Calculated properties

With r2SCAN meta-GGA, we obtain for orthorhombic Ca2ScO3 [Immm] a Sc 3d PDOS per atom integrated over occupied states of 1.6, a centre of gravity of the occupied Sc 3d states with respect to the Fermi energy of -4.24 eV, an O 2p PDOS per atom integrated over occupied states of 5.2 and a centre of gravity of the occupied O 2p states with respect to the Fermi energy of -6.26 eV.

Calculations on orthorhombic strontium metaborate (SrB2O4) [Cccm] with r2SCAN meta-GGA yield a B 2p PDOS per atom integrated over occupied states of 1.0, a mean energy of the filled boron 2p states measured from the valence band edge of -4.73 eV, an O 2p PDOS per atom integrated over occupied states of 5.0 and a mean energy of the filled oxygen 2p states measured from the valence band edge of -2.74 eV.

Calculations on HfZrZnAl [I-4m2] with r2SCAN meta-GGA yield a Hf 5d PDOS per atom integrated over occupied states of 3.3, a centre of gravity of the occupied Hf 5d states with respect to the Fermi energy of -1.88 eV, a Zr 4d PDOS per atom integrated over occupied states of 3.4, a centre of gravity of the occupied Zr 4d states with respect to the Fermi energy of -1.79 eV, a Zn 3d PDOS per atom integrated over occupied states of 9.9 and a centre of gravity of the occupied Zn 3d states with respect to the Fermi energy of -7.29 eV.

With r²SCAN+rVV10, we obtain for monoclinic C11H13N5 [C2/c] a C 2p PDOS per atom integrated over occupied states of 2.7, a mean energy of the filled carbon 2p states measured from the valence band edge of -5.71 eV, a H 1s PDOS per atom integrated over occupied states of 0.7, a mean energy of the filled hydrogen 1s states measured from the valence band edge of -6.33 eV, a N 2p PDOS per atom integrated over occupied states of 3.7 and a mean energy of the filled nitrogen 2p states measured from the valence band edge of -4.26 eV.